monolayer MoSi2N4 on Nb(110) by r2SCAN+rVV10 → unrelaxed work of adhesion 0.483 J/m^2, equilibrium interlayer distance d<sub>eq</sub> 3.03 Å, contact work function 4.66 eV, vacuum level shift on adding the 2D layer -1.07 eV
tetragonal Zr<sub>3</sub>GeO<sub>8</sub> (101)/hexagonal MoTe<sub>2</sub> (0001) interface by r2SCAN+rVV10 with HSE06 band edges → valence-band offset (Zr<sub>3</sub>GeO<sub>8</sub> minus MoTe<sub>2</sub>) -2.21 eV, conduction-band offset (Zr<sub>3</sub>GeO<sub>8</sub> minus MoTe<sub>2</sub>) 2.30 eV
Cmcm NaAlF4(010) on Fd-3m Si(100) by r2SCAN+rVV10 → interfacial work of separation 0.177 J/m^2, minimum atom–atom distance between film and substrate 3.05 Å, interface dipole potential step ΔV -0.679 eV
RuAl(110) on CaF2(111) (fluorite structure) by r2SCAN+rVV10 (remark: this method failed a lab check: a work of adhesion's change between two substrates) → interfacial work of separation 0.450 J/m^2, effective work of adhesion min(W<sub>sep</sub>, 2γ_metal) 0.450 J/m^2, contact angle (CA) 146 degrees